formula  space group  functional  remark  result
tetragonal HfSi<sub>3</sub>C<sub>4</sub>  P-4m2, no. 115  GFN1-xTB (tight binding)  doubtful: the cell is unstable against strain in DFT  Voigt–Reuss–Hill shear modulus 53.72 GPa; Hill-averaged Young's modulus 145.5 GPa; C11 335.1 GPa; C12 59.67 GPa; C13 118.5 GPa; C33 239.0 GPa
monoclinic AuSbTe  C2/c, no. 15  DFT (PBEsol)  -  Voigt–Reuss–Hill shear modulus 22.23 GPa; Hill-averaged Young's modulus 55.92 GPa; Poisson's ratio ν<sub>H</sub> in the Hill approximation 0.258; polycrystalline longitudinal sound velocity 2.668 km/s; transverse elastic wave velocity in the polycrystal 1.525 km/s; θ<sub>D</sub> from elastic constants 170.6 K
cubic PbSi<sub>7</sub>C<sub>8</sub>  F-43m, no. 216  PET-OMAD-S (machine-learned potential)  -  Voigt–Reuss–Hill shear modulus 137.2 GPa; Hill-averaged Young's modulus 333.3 GPa; C11 326.1 GPa; C12 129.2 GPa; C44 171.3 GPa; Poisson's ratio ν<sub>H</sub> in the Hill approximation 0.215
tetragonal La<sub>2</sub>PtZnN  P4/mmm, no. 123  PET-OMat-S (machine-learned potential)  -  Voigt–Reuss–Hill shear modulus 39.60 GPa; Hill-averaged Young's modulus 103.4 GPa; C11 142.9 GPa; C12 61.92 GPa; C13 62.06 GPa; C33 140.1 GPa
La2NiCuC  P4/mmm  HSE06 hybrid DFT  -  Voigt–Reuss–Hill shear modulus 35.75 GPa; Hill-averaged Young's modulus 94.20 GPa; C11 155.0 GPa; C12 37.12 GPa; C13 46.86 GPa; C33 212.4 GPa
orthorhombic TaNb<sub>2</sub>Mo  Immm, no. 71  PET-MAD-S 1.6 (machine-learned potential)  -  Voigt–Reuss–Hill shear modulus 52.38 GPa; Hill-averaged Young's modulus 139.8 GPa; Poisson's ratio ν<sub>H</sub> in the Hill approximation 0.334; polycrystalline longitudinal sound velocity 4.388 km/s; transverse elastic wave velocity in the polycrystal 2.190 km/s; θ<sub>D</sub> from elastic constants 281.3 K
tetragonal Mo<sub>4</sub>CoP  I422, no. 97  PET-OMat-S (machine-learned potential)  -  Voigt–Reuss–Hill shear modulus 93.61 GPa; Hill-averaged Young's modulus 249.4 GPa; C11 356.7 GPa; C12 205.1 GPa; C13 195.4 GPa; C33 324.5 GPa
tetragonal Ca<sub>8</sub>AgAu<sub>3</sub>  P422, no. 89  DFT (PBEsol)  -  Voigt–Reuss–Hill shear modulus 15.54 GPa; Hill-averaged Young's modulus 40.92 GPa; C11 61.80 GPa; C12 26.27 GPa; C13 27.46 GPa; C33 49.94 GPa
tetragonal AgCuCdSnS<sub>4</sub>  I-4, no. 82  DFT (PBEsol)  -  Voigt–Reuss–Hill shear modulus 20.34 GPa; Hill-averaged Young's modulus 55.50 GPa; C11 81.07 GPa; C12 58.49 GPa; C13 61.22 GPa; C33 91.05 GPa
trigonal SrZn<sub>2</sub>As<sub>2</sub>  P-3m1, no. 164  PET-OMAD-S (machine-learned potential)  -  Voigt–Reuss–Hill shear modulus 34.71 GPa; Hill-averaged Young's modulus 86.72 GPa; C11 116.1 GPa; C12 30.03 GPa; C13 32.68 GPa; C33 96.70 GPa
monoclinic ZrSn<sub>3</sub>TeSe<sub>7</sub>  Pm, no. 6  r2SCAN+rVV10  -  Voigt–Reuss–Hill shear modulus 16.12 GPa; Hill-averaged Young's modulus 40.90 GPa; maximum zone-centre vibrational frequency of the computational cell 245.4 cm⁻¹; Poisson's ratio ν<sub>H</sub> in the Hill approximation 0.269
PdInSn  F-43m  PET-OMAD-S (machine-learned potential)  -  Voigt–Reuss–Hill shear modulus 25.25 GPa; Hill-averaged Young's modulus 68.85 GPa; C11 117.2 GPa; C12 67.67 GPa; C44 25.56 GPa; Poisson's ratio ν<sub>H</sub> in the Hill approximation 0.364
rhombohedral TaNbCo<sub>3</sub>Ag  R3m, no. 160  SevenNet-l3i5 (machine-learned potential)  -  Voigt–Reuss–Hill shear modulus 42.63 GPa; Hill-averaged Young's modulus 117.1 GPa; C11 246.8 GPa; C12 132.3 GPa; C13 98.07 GPa; C33 236.6 GPa
In4PAsSb2  R3m  PET-OMat-S+D3(BJ) (machine-learned potential)  -  Voigt–Reuss–Hill shear modulus 20.13 GPa; Hill-averaged Young's modulus 52.91 GPa; C11 78.56 GPa; C12 33.46 GPa; C13 28.76 GPa; C33 88.02 GPa
LaOs2Al2B  P4/mmm  MACE-MPA-0 (machine-learned potential)  -  Voigt–Reuss–Hill shear modulus 84.90 GPa; Hill-averaged Young's modulus 215.5 GPa; C11 323.4 GPa; C12 101.3 GPa; C13 77.77 GPa; C33 253.9 GPa
orthorhombic Pd<sub>3</sub>Cu<sub>2</sub>Ge  Cmmm, no. 65  MACE-MPA-0 (machine-learned potential)  -  Voigt–Reuss–Hill shear modulus 46.49 GPa; Hill-averaged Young's modulus 126.3 GPa; Poisson's ratio ν<sub>H</sub> in the Hill approximation 0.358; polycrystalline longitudinal sound velocity 4.544 km/s; transverse elastic wave velocity in the polycrystal 2.136 km/s; θ<sub>D</sub> from elastic constants 296.3 K
monoclinic SnGeSTe  Cm, no. 8  SevenNet-0 (machine-learned potential)  doubtful: it relaxed to a cell whose proportions differ from the given one's by over 8%  Voigt–Reuss–Hill shear modulus 10.64 GPa; Hill-averaged Young's modulus 27.84 GPa; Poisson's ratio ν<sub>H</sub> in the Hill approximation 0.308; polycrystalline longitudinal sound velocity 2.757 km/s; transverse elastic wave velocity in the polycrystal 1.451 km/s; θ<sub>D</sub> from elastic constants 157.5 K
monoclinic Mg<sub>6</sub>HfZr<sub>2</sub>In<sub>3</sub>  C2/m, no. 12  SevenNet-0 (machine-learned potential)  -  Voigt–Reuss–Hill shear modulus 18.83 GPa; Hill-averaged Young's modulus 51.65 GPa; maximum zone-centre vibrational frequency of the computational cell 230.8 cm⁻¹; energy of mixing ΔE<sub>mix</sub> (reference states: Mg<sub>2</sub>HfIn and Mg<sub>2</sub>ZrIn, both in space group P4/mmm) 0.074 meV atom⁻¹; Poisson's ratio ν<sub>H</sub> in the Hill approximation 0.372; polycrystalline longitudinal sound velocity 4.120 km/s
tetragonal Y<sub>2</sub>ZnGa  P4/mmm, no. 123  MACE-MPA-0 (machine-learned potential)  -  Voigt–Reuss–Hill shear modulus 32.95 GPa; Hill-averaged Young's modulus 84.61 GPa; C11 97.13 GPa; C12 50.93 GPa; C13 50.28 GPa; C33 90.65 GPa
tetragonal Ag<sub>2</sub>CdSnTe<sub>4</sub>  I-42m, no. 121  PET-OMat-S (machine-learned potential)  -  Voigt–Reuss–Hill shear modulus 11.88 GPa; Hill-averaged Young's modulus 32.11 GPa; C11 44.90 GPa; C12 32.01 GPa; C13 31.32 GPa; C33 44.91 GPa
monoclinic ScInSe<sub>2</sub>O<sub>6</sub>F<sub>2</sub>  Pm, no. 6  SevenNet-0 (machine-learned potential)  doubtful: the cell is unstable against strain in DFT  Voigt–Reuss–Hill shear modulus 20.81 GPa; Hill-averaged Young's modulus 56.68 GPa; Poisson's ratio ν<sub>H</sub> in the Hill approximation 0.361; polycrystalline longitudinal sound velocity 4.837 km/s; transverse elastic wave velocity in the polycrystal 2.252 km/s; θ<sub>D</sub> from elastic constants 304.6 K
orthorhombic MgZnSiS<sub>4</sub>  Imma, no. 74  PET-OMat-S (machine-learned potential)  -  Voigt–Reuss–Hill shear modulus 37.60 GPa; Hill-averaged Young's modulus 97.36 GPa; maximum zone-centre vibrational frequency of the computational cell 445.3 cm⁻¹; energy of mixing ΔE<sub>mix</sub> (reference states: Mg<sub>2</sub>SiS<sub>4</sub> and Zn<sub>2</sub>SiS<sub>4</sub>, both in space group Fd-3m) 2.016 meV atom⁻¹; Poisson's ratio ν<sub>H</sub> in the Hill approximation 0.295; polycrystalline longitudinal sound velocity 6.431 km/s
HfZr2S6  C2/m  PET-OMat-S+D3(BJ) (machine-learned potential)  -  Voigt–Reuss–Hill shear modulus 35.62 GPa; Hill-averaged Young's modulus 89.01 GPa; maximum zone-centre vibrational frequency of the computational cell 407.9 cm⁻¹; energy of mixing ΔE<sub>mix</sub> (reference states: ZrS<sub>2</sub> and HfS<sub>2</sub>, both in space group C2/m) 0.287 meV atom⁻¹; Poisson's ratio ν<sub>H</sub> in the Hill approximation 0.249; polycrystalline longitudinal sound velocity 4.775 km/s
tetragonal Li<sub>2</sub>MgHgAs<sub>2</sub>  P-4m2, no. 115  DFT (PBEsol)  -  Voigt–Reuss–Hill shear modulus 31.74 GPa; Hill-averaged Young's modulus 78.70 GPa; C11 96.92 GPa; C12 25.26 GPa; C13 30.66 GPa; C33 87.01 GPa